With r²SCAN, we obtain for Ga2Al4As3Sb3 in P3m1 an energy of formation of -0.35 eV/atom.
With LDA, we obtain for LiCrTe2 in P-3m1 (parallel spin alignment) a calculated band gap of 0.00 eV.
Calculations on Ti4GaSn in P-6m2 (-0.5% equibiaxial strain in (0001)) with r²SCAN yield a lattice constant a of 4.603 Å, a lattice constant c of 5.566 Å, a density of 6.178 g/cm³, a mean distance to the nearest neighbour of 2.684 Å, a shortest distance from Sn to its first shell of neighbours of 2.657 Å and a longest distance from Sn to its first shell of neighbours of 3.010 Å.
Calculations on Cs3RbOCl2 in Immm with GGA-PBEsol yield an energy of formation of -1.57 eV/atom.
With HSE, we obtain for ScAl2BN4 in R3m a calculated smallest direct gap of 4.299 eV and a hole mass (harmonic mean over directions) of 0.683 m_e.
Calculations on C7H8As2O2 in Cc with HSE06+D3 yield a calculated smallest direct gap of 1.575 eV.
With r²SCAN, we obtain for Bi2YS4Cl in C2/m (at 1 GPa) a lattice constant a of 12.71 Å, a lattice constant b of 3.962 Å, a lattice constant c of 8.429 Å, a density of 5.755 g/cm³, a mean distance to the nearest neighbour of 2.759 Å and a shortest distance from S to its first shell of neighbours of 2.679 Å.
Calculations on spinel CdGa2O4 (under 4 GPa pressure) with OFR2 yield a volume of 11.2 Å³/atom.
With HSE, we obtain for LiHfRhPb in F-43m a density of 12.13 g/cm³, a mean distance to the nearest neighbour of 2.804 Å, a lattice constant a of 6.474 Å and a mean distance from the Hf site to its 8 nearest neighbours of 2.804 Å.
Calculations on InGaAl5N7 in R3m with PET-OMAD-S (machine-learned potential) yield a bulk modulus of 181 GPa.
Calculations on C4H12F4O2S2Sn2 in P-1 (under 6 GPa pressure) with HSE06+D3(BJ) yield a calculated smallest direct gap of 5.162 eV.
With r²SCAN, we obtain for B2Al5P7 in R3m (at 2 GPa) a lattice constant a of 3.661 Å, a lattice constant c of 63.93 Å, a density of 2.506 g/cm³, a mean distance to the nearest neighbour of 2.186 Å, a shortest distance from P to its first shell of neighbours of 1.964 Å and a longest distance from P to its first shell of neighbours of 2.352 Å.
Calculations on C7H6N2 in P21 with r2SCAN+D3(BJ) yield an energy of formation of -0.02 eV/atom.
Calculations on HfSn4S4Se6 in P3m1 (-1% equibiaxial strain in (0001)) with GW (G0W0@PBE) yield a calculated band gap of 1.04 eV.
Calculations on Al6As5Sb in P3m1 with LDA yield a volume of 23.3 Å³/atom.
Calculations on Hf2Mn3Fe in R-3m with r²SCAN (remark: doubtful) yield a spin polarisation near the Fermi level of 45.27 %.
Calculations on NaSrSb in P6_3/mmc with PBEsol+D3 yield a volume of 30.5 Å³/atom.
With HSE, we obtain for TlLiZnS2 in I-4m2 a calculated smallest direct gap of 2.590 eV and a hole mass (harmonic mean over directions) of 0.440 m_e.
With r²SCAN, we obtain for Y4SiO8 in C2/m a mean electron mass of 0.57 m_e.
With RPA@r2SCAN, we obtain for Mo3Co2Cu3 in R32 an energy of formation of 0.41 eV/atom.
With GW (G0W0@PBE), we obtain for hexagonal CrSi2 (uniaxial [0001] strain of +0.5%) a calculated band gap of 0.51 eV. Experiment gives unstrained CrSi2 (P6222) a band gap of 0.3 eV (300 K).
Calculations on C16H4Cl4N4 in P-1 (+0.5% equibiaxial strain in (001)) with r2SCAN+D3(BJ) (remark: doubtful) yield a mean electron mass of 3.48 m_e.
Calculations on ordered Sn0.75Ge0.25 in I-42d (fixed Sn3Pb cell) with GAM yield a density of states within about 0.2 eV of the Fermi level of 0.643 states/eV per atom.
With MS-PBEl, we obtain for TiMoTaC3 in C2/m a calculated band gap of 0.00 eV.
With GGA-PBEsol, we obtain for Ra2SH2 in I4/mmm a mean electron mass of 0.34 m_e.
Calculations on WPt2Co in Cmcm with GGA-PBEsol yield a density of states within about 0.2 eV of the Fermi level of 0.892 states/eV per atom, a spin polarisation near the Fermi level of -35.95 % and a largest spin moment on one atom of 0.433 μB.
Calculations on YSc2GaN4 in Cm with PET-OMat-S (machine-learned potential) yield a volume of 12.1 Å³/atom.
With r²SCAN, we obtain for PbMoO4 in I4_1/amd a hole mass (harmonic mean over directions) of 0.615 m_e, a shear modulus (Hill average) of 17.54 GPa, a Young's modulus (Hill average) of 48.57 GPa, an elastic constant C11 of 115.3 GPa and an elastic constant C12 of 31.95 GPa. Experimentally, PbMoO4 (I41/a) has a Young's modulus of 66 GPa. Experimentally, PbMoO4 (wulfenite, I41/a) has a shear modulus of 24.5 GPa (single crystal, 298 K, isotropic average).
Calculations on Gd4BiSbO4 in P4/mmm with PBEsol+SOC yield a net moment of 2.77 μB/atom.
With OFR2, we obtain for La3Sb2Te in P-3m1 a density of states within about 0.2 eV of the Fermi level of 0.371 states/eV per atom.
Calculations on Li3AsO4 in P-43n (-1.5% equibiaxial strain in (001)) with HSE yield a density of 3.306 g/cm³, a mean distance to the nearest neighbour of 1.813 Å, a shortest distance from As to its first shell of neighbours of 1.694 Å, a longest distance from As to its first shell of neighbours of 1.694 Å and a strain normal to the (001) plane of 0.900 %. In experiments on unstrained Li3AsO4 (orthorhombic, Pnma), the density is 3.07 g/cm³.
With r²SCAN, we obtain for ordered Ge2.5Si2.5C in Cm a density of states within about 0.4 eV of the Fermi level of 0.109 states/eV per atom.